DFT results

compound  space group  method  Ir d-projected density of states at the Fermi level [per eV per Ir atom]
scandium iridium silicide ScIr3Si7  R-3c  DFT-r2SCAN  0.0284